DFT results

ordered In0.6Ga0.4P0.8Sb0.2 [R3m, rhombohedral] by PET-OMAD-S (machine-learned potential) => formation energy from the elements -0.2 eV atom⁻¹
HfNbSe2Te2 [P-3m1, trigonal] by r2SCAN-L (remark: doubtful: it includes the strain energy of another functional's geometry) => formation energy from the elements -0.9 eV atom⁻¹